Computed values

GeBiSbSe4 (space group No. 8) / rev-vdW-DF2 / total energy minus that of the Pm configuration in which 67% of pairs are unlike 1.764 meV per atom
Ag8Al3Ga3 (space group No. 6), Pm configuration, 29% heteroatomic pairs / PET-OMat-S (machine-learned potential) / total energy minus that of the Pm configuration in which 67% of pairs are unlike 0.648 meV per atom